PET-OMat-S (machine-learned potential) gives Ga5P4Sb (I-4m2) a G_Hill of 40.65 GPa, an E_Hill of 101.2 GPa, a stiffness matrix element C11 of 125.6 GPa, a stiffness matrix element C12 of 25.74 GPa, a stiffness matrix element C13 of 47.45 GPa and a stiffness matrix element C33 of 104.1 GPa.
DFT-HSE06 predicts that Ti₂WCu (Fm3̄m, #225) (remark: without LO-TO splitting) has a maximum zone-center phonon frequency (no LO-TO splitting) of 270 cm^-1.
TM predicts that InGaTeS₅ (P1, #1) has a formation energy of -0.4 eV per atom.
DFT-HSE06 predicts that Cu4Ni2Sn3Sb3 (R32) has a B0 of 95 GPa.